crystal  system  method  remark  result
gaseous Ru(OH)  name: hydroxoruthenium  ωB97X-D3(BJ)  -  ZPE 0.322 eV
gaseous Mg(OH)  name: hydroxomagnesium  ωB97X-D3(BJ)  -  ZPE 0.309 eV
gaseous RuOBr3  name: tribromooxoruthenium  ωB97X-D3(BJ)  -  ZPE 0.161 eV; ω_min (harmonic) 53 cm-1; highest normal-mode frequency (harmonic) 1065 cm-1
gaseous NiCl2(C2H4)  name: dichloro(ethylene)nickel  ωB97X-D3(BJ)  -  ZPE 1.531 eV
gaseous C2H5Cl  name: chloroethane  ωB97X-D3(BJ)  -  ZPE 1.828 eV; ω_min (harmonic) 260 cm-1; highest normal-mode frequency (harmonic) 3176 cm-1
gaseous ZrF2Cl2⁻  doublet, anion of: dichlorodifluorozirconium  ωB97X-D3(BJ)  -  ZPE 0.147 eV; ω_min (harmonic) 64 cm-1; highest normal-mode frequency (harmonic) 575 cm-1
gaseous GaF3(py)  name: trifluoro(pyridine)gallium  ωB97X-D3(BJ)  -  ZPE 2.685 eV
gaseous Sn(tBu)(NMe2)3⁻  doublet, anion of: (tert-butyl)tris(dimethylamido)tin  ωB97X-D3(BJ)  -  ZPE 9.912 eV
gaseous nPr  name: propyl radical  ωB97X-D3(BJ)  -  ZPE 2.415 eV
gaseous Fe(C6H6)⁺  quartet, cation of: (benzene)iron  ωB97X-D3(BJ)  a structure keeps a stray imaginary mode  ZPE 2.773 eV
gaseous TaF5(NMe3)⁻  doublet, anion of: pentafluoro(trimethylamine)tantalum  ωB97X-D3(BJ)  -  ZPE 3.628 eV
gaseous GaMe(OSiH3)⁺  singlet, cation of: methyl(siloxo)gallium  ωB97X-D3(BJ)  -  ZPE 1.802 eV